- ordered HfSn0.5Si0.5O4 (P-1), ε_biax = +1% in the (010) plane: PET-OMat-S+D3(BJ) (machine-learned potential) volume 11.4 Å³/atom